Computed values

Compound, Symmetry, System, Method, Result, experiment
LuN₃Re, #62, compare: mixture, LDA, theoretical LDA band gap 0.00 eV, -
S₂Sc₂Se, #12, -, HSE06, theoretical electronic band gap 1.4 eV, -
ZrS₂ (zirconium disulfide), #227, -, r2SCAN+rVV10, theoretical electronic band gap 0.7 eV, ZrS2 (P-3m1): band gap = 1.68 eV (n-type)
Ac2FeAlO6, R32, -, r2SCAN+U, magnetization M 0.0 Bohr magnetons per atom, -